| Formula | Case | Method | Remark | Result |
|---|---|---|---|---|
| bare (110) face of molybdenum | AlCl3 adsorbed on a full inhibitor layer of butanethiol (bound by BuSH → C4H9S* + ½ H2; 5.9 per nm²), surface cell area 1.54 nm² | transition-state theory on rev-vdW-DF2//r2SCAN+rVV10 | not checked against measurements; with estimated vibrations | log10 of the rate constant of molecular desorption in s⁻¹ (150 °C) 12.4 |
| bare (0001) face of cobalt | tricarbonyl(trimethylenemethane)ruthenium adsorbed on a full inhibitor layer of trimethoxy(propyl)silane (bound by Si(nPr)(OMe)3 → SiC6H15O3* + ½ H2; 1.4 per nm²), surface cell area 1.47 nm² | transition-state theory on r2SCAN+rVV10 | not checked against measurements; it binds more strongly between the inhibitors; with estimated vibrations | log10 of the rate constant of molecular desorption in s⁻¹ (150 °C) 12.4 |
| amorphous Al2O3 with 7.2 OH per nm² | MoOF4 adsorbed on a full inhibitor layer of acetylacetone (enol) (bound by Hacac + OH* → C5H7O2* + H2O; 3.6 per nm²), less one molecule per cell,, 1.11 nm² cell | transition-state theory on optB88-vdW//r2SCAN+rVV10 | not checked against measurements; one patch of a glass that a learned potential made; the slab has a lower form; with estimated vibrations | log10 of the rate constant of molecular desorption in s⁻¹ (250 °C) 6.4; log10 of the rate constant of molecular desorption in s⁻¹ (400 °C) 9.0; log10 of the rate constant of molecular desorption in s⁻¹ (550 °C) 10.6 |
| methylated amorphous SiO2 (a model of SiOCH), with 2.8 Si-CH3 and 1.4 OH per nm², carrying the product of O-H* + CoCp(CO)2 → O-Co(CO)2* + CpH | H2 adsorbed, 1.45 nm² cell | transition-state theory on ωB97M-V//r2SCAN+rVV10 | not checked against measurements; a structure isn't fully relaxed; one patch of a glass that a learned potential made; the slab may have a lower form | log10 of the rate constant of molecular desorption in s⁻¹ (150 °C) 12.5; log10 of the rate constant of molecular desorption in s⁻¹ (250 °C) 12.9 |
| clean (100)-oriented TiN surface | MoO2Cl2 adsorbed on a full inhibitor layer of p-toluidine (bound by toluidine → C7H8N* + ½ H2; 5.6 per nm²), surface cell area 1.78 nm² | transition-state theory on optB88-vdW//r2SCAN+rVV10 | not checked against measurements; with estimated vibrations | log10 of the rate constant of molecular desorption in s⁻¹ (250 °C) 12.2; log10 of the rate constant of molecular desorption in s⁻¹ (400 °C) 13.1 |
| 0.50 ML O/W(110) in the (2×1) phase (3-fold hollow sites) | tetrakis(dimethylamido)hafnium adsorbed on a full inhibitor layer of butanethiol (bound by BuSH → C4H9S* + ½ H2; 5.3 per nm²), surface cell area 1.70 nm² | transition-state theory on r2SCAN+rVV10 | not checked against measurements; with estimated vibrations | log10 of the rate constant of molecular desorption in s⁻¹ (150 °C) 12.7 |
| native oxide of tungsten, modeled as amorphous WO3 with 4.1 OH per nm² | tetrakis(dimethylamido)hafnium adsorbed on a full inhibitor layer of butylphosphonic acid (bound by BuPO3H2 + OH* → PC4H10O3* + H2O; 1.4 per nm²), surface cell area 1.46 nm² | transition-state theory on rev-vdW-DF2//r2SCAN+rVV10 | not checked against measurements; one patch of a glass that a learned potential made; with estimated vibrations | log10 of the rate constant of molecular desorption in s⁻¹ (150 °C) 10.9 |
| bare (0001) face of ruthenium | triethylaluminium adsorbed on a full inhibitor layer of butanethiol (bound by BuSH → C4H9S* + ½ H2; 5.7 per nm²), less one molecule per cell,, surface cell area 1.57 nm² | transition-state theory on r2SCAN+rVV10 | not checked against measurements; with estimated vibrations | log10 of the rate constant of molecular desorption in s⁻¹ (150 °C) 12.1 |